{"formula": "Rh2ZnIn5", "sg": "P4_2/m, #84", "case": "neutral antisite In on the Zn sublattice (InZn), periodic cell with 32 atoms", "xc": "r2SCAN meta-GGA", "mean radial shift ⟨Δr⟩ of the defect's first neighbours (negative if inward) [Å]": 0.045, "max. displacement of host atoms [Å]": 0.143}
{"formula": "mercury(II) cyanamide", "sg": "P2_1/c, #14", "case": "substitutional Au on the Hg site (AuHg), on 1 of 8 sublattice sites", "xc": "HSE06 hybrid DFT", "remark": "doubtful: a hybrid seldom loses a moment, so this one has probably kept a false state from its start", "theoretical maximum gap around the Fermi energy [eV]": 2.936, "theoretical HOMO-LUMO gap [eV]": 0.000, "cell spin magnetic moment [Bohr magnetons]": 0.000, "maximum local spin moment [Bohr magnetons]": 0.061}
{"formula": "CaAgO2", "sg": "C2/m, #12", "xc": "SevenNet-l3i5 (machine-learned potential)", "arithmetic mean of the Voigt and Reuss shear moduli [GPa]": 38.26, "Young's modulus E in the Hill approximation [GPa]": 99.30, "maximum zone-centre phonon frequency ω_max of the modelled cell [cm⁻¹]": 468.7, "Poisson's ratio (Voigt–Reuss–Hill average)": 0.298, "longitudinal wave velocity of the polycrystalline aggregate [km s⁻¹]": 4.978, "isotropic aggregate VS [km s⁻¹]": 2.672}
{"formula": "NaLiTe", "sg": "P-62m, #189", "xc": "r2SCAN meta-GGA", "E_f [eV atom⁻¹]": -1.15}
{"formula": "KN3", "sg": "R-3m", "case": "(11-20) surface, 6.2 Å film", "xc": "HSE06 hybrid DFT", "IP [eV]": 5.41}
{"formula": "MoCu3RuNi3", "sg": "Pmm2, #25", "xc": "PET-OMat-S (machine-learned potential)", "compression modulus [GPa]": 186}
{"formula": "RhPd4(10-11) surface", "sg": "R-3m, #166", "case": "4.7 Å thick film", "xc": "r2SCAN meta-GGA", "WF [eV]": 5.08}
{"formula": "CaCo6Sb4", "sg": "P-6m2, #187", "case": "neutral Co vacancy (VCo) (10-fold site), periodic cell with 33 atoms", "xc": "r2SCAN meta-GGA", "density of states within about 0.4 eV of the Fermi energy [states/eV per atom]": 0.579, "spin polarization near the Fermi level [%]": -25.89, "cell spin magnetic moment [Bohr magnetons]": 17.75, "maximum local spin moment [Bohr magnetons]": 1.383}
{"formula": "Cd2Hg3S3Se2", "sg": "Imm2", "case": "Sb substituting for Se (site 2 of 2), 1 in 6", "xc": "DFT (PBEsol)", "remark": "doubtful", "cell spin magnetic moment [Bohr magnetons]": 0.263, "maximum local spin moment [Bohr magnetons]": 0.059}
{"formula": "copper molybdate-III(100) surface", "case": "9.3 Å thick film", "xc": "r2SCAN meta-GGA", "remark": "not the ground state", "average nearest-neighbour interatomic distance [Å]": 1.781, "slab thickness d between the centres of the outermost atoms [Å]": 9.920, "smallest interatomic separation [Å]": 1.706}
{"formula": "RuNi2Ga3", "sg": "P4/mmm", "xc": "MACE-MPA-0 (machine-learned potential)", "arithmetic mean of the Voigt and Reuss shear moduli [GPa]": 57.98, "Young's modulus E in the Hill approximation [GPa]": 155.7, "single-crystal elastic constant C11 [GPa]": 216.9, "single-crystal elastic constant C12 [GPa]": 140.8, "single-crystal elastic constant C13 [GPa]": 133.2, "single-crystal elastic constant C33 [GPa]": 237.0}
{"formula": "Nb2SbO7F", "sg": "Cmmm, #65", "xc": "r2SCAN meta-GGA", "harmonic mean of the directional hole effective masses [mₑ]": 2.205}
{"formula": "SbAs3Te6", "sg": "P2_1/m, #11", "case": "substitutional P on the As site (PAs) (site 1 of 3), on 1 of 12 sublattice sites", "xc": "rVV10", "substitutional energy [eV]": 0.44}
{"formula": "CdHg3STe3", "sg": "R3m", "case": "In substituting for Cd, 1 in 4", "xc": "optPBE-vdW", "remark": "doubtful: it includes the strain energy of another functional's geometry", "substitutional energy [eV]": 0.36}
{"formula": "InGa4As4Sb", "sg": "Cm", "case": "(010) surface, 4.1 Å film", "xc": "r2SCAN meta-GGA", "theoretical band gap [eV]": 1.68}
{"formula": "La6In2NF", "sg": "Fm-3m, #225", "xc": "HSE06 hybrid DFT", "density of states within about 0.4 eV of the Fermi energy [states/eV per atom]": 0.524}